Within HSE06 on r2SCAN geometries, an O atom (bonded to 2 In, 1 Ga and 1 Zn; 3.36 Å from the defect) at an O vacancy (charge 0; the missing O was bonded to 2 In and 1 Zn; nearest metals In at 1.8 Å, In at 1.8 Å, Zn at 2.9 Å, Zn at 3.4 Å and Ga at 3.6 Å) in InGaZnO4 in the amorphous phase (remark: such values missed their lab check; a learned potential made the glass) is found to have a ¹⁷O quadrupole coupling constant (C_Q) of 2.54 MHz.

the unimolecular decomposition of PbH2(g) to PbH(g) and H(g) was studied in CCSD(T)//ωB97X-D3(BJ) (remark: not checked against measurements), where its bond dissociation energy at 0 K equals 2.16 eV.

Within PBE0-D3(BJ)//ωB97X-D3(BJ), Br atom elimination from CoBr(CO)2 upon gas-phase electron capture to leave the Co(CO)2⁻ anion (remark: not checked against measurements; a ground state's spin is unsure) is found to have a thermodynamic energy threshold E_thr at 0 K of 2.52 eV.

Within rev-vdW-DF2, an ordered monolayer of the thiol C6H6S (R-SH → RS* + ½ H2, R = phenyl) on bare Cu(100) (5.26 molecules per nm², 2 per cell) (remark: not checked against measurements; without the metal adatoms that real thiolates bind) is found to have a per-molecule reaction energy ΔE_r (from the uncoated surface and gaseous reactant, ΔE_r < 0 favorable) of -1.69 eV and a SAM formation energy per area vs the unfunctionalized surface and gas-phase precursor (favorable when negative) of -8.9 eV/nm².

Within r2SCAN-D4//ωB97X-D3(BJ), the ionizing collision of an electron with a free SiF2Cl2 molecule producing SiF2Cl + Cl⁺ + 2e (remark: not checked against measurements) is found to have a thermodynamic energy threshold E_thr at 0 K of 17.84 eV.

Within r2SCAN + Kubo-Greenwood on PBEsol geometries, oxygen atoms randomly occupying carbon lattice sites in TiC in Fm-3m, no. 225 (12.0 defects per 100 lattice sites, i.e. 24% of the C sublattice, static lattice, directionally averaged) (remark: not checked against measurements) is found to have a ρ_0 of 57.9 μΩ cm and a concentration-normalised residual resistivity of the defects of 4.8 μΩ cm per % of sites.

gaseous ZrCl3(NEt2) (name: trichloro(diethylamido)zirconium) was studied in binary-encounter-Bethe (BEB) theory on Hartree-Fock orbitals with an ωB97M-V threshold (remark: not checked against measurements; Hartree-Fock's electronic state may differ from DFT's), where its total electron-impact ionization cross section at 10 eV equals 0.136 Å², its total electron-impact ionization cross section at 12 eV equals 0.431 Å², its total electron-impact ionization cross section at 15 eV equals 2.43 Å², its total electron-impact ionization cross section at 20 eV equals 8.14 Å², its total electron-impact ionization cross section at 30 eV equals 16.2 Å² and its total electron-impact ionization cross section at 50 eV equals 23.1 Å².

Within LAK on r2SCAN geometries, an O atom (bonded to 2 In and 2 Ga; 2.73 Å from the defect) at an O vacancy holding one H (charge -1; as H on metal; the missing O was bonded to 3 In and 1 Ga; nearest metals In at 2.0 Å, Ga at 2.1 Å, In at 2.2 Å, In at 2.4 Å and Ga at 3.2 Å) in amorphous ternary oxide containing indium and gallium in a mole ratio of 1 to 1 (remark: such values missed their lab check; a learned potential made the glass; it may ionize in a larger cell; metals trap two of the electrons, and in HSE06 such forms are almost never as stable as charge +1) is found to have a ¹⁷O quadrupole coupling constant (C_Q) of -1.85 MHz.

An O atom (neighbours Ga at 1.78 Å (which has 3 O), Zn at 1.96 Å (4 O), Zn at 2.02 Å (4 O); 3.41 Å from the defect) at an O vacancy (charge +2; the missing O was bonded to 1 In, 1 Ga and 2 Zn; nearest metals Zn at 2.4 Å, In at 2.5 Å, Zn at 2.7 Å, Zn at 2.9 Å and Ga at 3.0 Å) in amorphous In-Ga-Zn oxide (In:Ga:Zn = 1:1:2) was studied in r2SCAN ΔSCF (remark: not checked against measurements; a learned potential made the glass; includes a lasting rearrangement of the glass; without the cell's charged background, about 0.2 eV higher per unit of positive charge), where its O 1s BE shift vs. mean O BE of the defect-free film equals 0.55 eV.

Within r2SCAN+rVV10, the etch step (*Si)3SiF + H(g) → (*Si)2SiHF + *Si• (H• breaking the Si-Si back bond) on Si(111), with one F on each top Si atom (1.15 nm² cell) (remark: the saddle may be that of another motion) is found to have an interatomic Si-H distance in the activated complex (bond made by the reaction) of 3.43 Å, a Si···Si separation in the transition state, a bond that is broken of 2.34 Å and a lower bound on the imaginary frequency of the transition state of 98 1/cm.

the gas-phase process Pt(CO)4⁻ → Pt(CO)3⁻ + CO (parent anion made up of loosely bound fragments) was studied in ωB97M-V//ωB97X-D3(BJ) (remark: not checked against measurements), where its fragmentation energy at 0 K equals 0.09 eV.

Within r2SCAN+rVV10, the initially bare AlN(10-10) surface at HF coverage of 3.2 nm⁻² (simulation cell with a 0.93 nm² cross-section parallel to the surface) (remark: from a provisional projection) is found to have a pre-modification mean ICOHP of the back bonds to Al that survive, at surface N that becomes bonded to 1 added H of -6.81 eV and a mean ICOHP of the intact N–Al back bonds after modification, for surface N bonded to 1 added H of -5.52 eV.

Within rev-vdW-DF2, dmap adsorbed on Al-terminated θ-CuAl2(001) precovered with 10.9 O per nm² (1.46 nm² cell, dmap: 1-dimethylamino-2-propoxide) (remark: this method missed its lab check on clean surfaces; the surface itself rearranges; the layer rearranges into a lower form than its reference; the layer has a lower arrangement that the search missed; may include a further rebuilding of the surface) is found to have a formation energy (gas-phase reference states: CH4, H2O, NH3, H2) of 1.36 eV and a shift in adsorption energy vs. the clean surface (positive if weaker) of -0.71 eV.

The etch step (*O)2SiF2 + CH2F2(g) → (*O)SiF3 + *OCH2F (CH2F2 breaking the Si-O back bond; once the site has reacted with 1 HF) on amorphous SiO2 with 4.1 OH per nm² (at the Si that starts bonded to F at 1.57, F at 1.58, O at 1.60 and O at 1.61 Å, whose 1.61 Å bond breaks, 1.45 nm² cell) was studied in r2SCAN+rVV10 (remark: one patch of a glass that a learned potential made; one site of one small amorphous model; the surface is metastable, as it has a lower form), where its E_HOMO − E_vac of the slab before reaction equals -8.03 eV, its vacuum-aligned LUMO level of the starting slab equals -1.70 eV and its difference in outward supercell dipole between the transition state and the starting surface (TS minus surface) equals -0.05 e Å.

Within r²SCAN, GaAs (F-43m) with Mg replacing 3.12% of the Ga atoms (6.9×10²⁰ cm⁻³) (periodic arrangement of neutral dopant atoms, cell size and shape as in the undoped r2SCAN bulk) (remark: not checked against measurements) is found to have a theoretical lattice-strain component of ΔE_g upon doping of -0.037 eV.

The reaction C2H5O* + H2O → EtOH + OH* at a full inhibitor layer of ethanol (bound by EtOH + OH* → C2H5O* + H2O; 5.4 per nm²) on amorphous Al2O3 with 7.2 OH/nm² (in-plane cell area 1.11 nm², pressure of the gas 10 Pa) was studied in transition-state theory on optB88-vdW//r2SCAN+rVV10 (remark: r2SCAN+rVV10 missed its lab check on layers' densities and losses; one patch of a glass that a learned potential made; the loss may only thin the layer; the reference surface relaxed to a lower form; the slab has a lower form), where its log10 of the site-normalized net reaction rate in s⁻¹ at 150 °C, with competing channels neglected equals 0.4, its log10 of the site-normalized net reaction rate in s⁻¹ at 250 °C, with competing channels neglected equals 0.4, its log10 of the site-normalized net reaction rate in s⁻¹ at 350 °C, with competing channels neglected equals 0.5 and its log10 of the site-normalized net reaction rate in s⁻¹ at 450 °C, with competing channels neglected equals 0.6.